First-principles data

| Formula | Space group | System | Functional | Total spin magnetic moment of the cell [μB] | Largest atomic spin magnetic moment [μB] |
|---|---|---|---|---|---|
| Rb4In2S5 | P-1 | N substituting for S (site 3 of 5), 5% N | PBEsol | 1 | 0.719 |
| beta′-MoO$_3$ | P2$_1$/c | copper-on-molybdenum substitution (site 2 of 2), 1 in every 8 substituted | SCAN | 5 | 1.030 |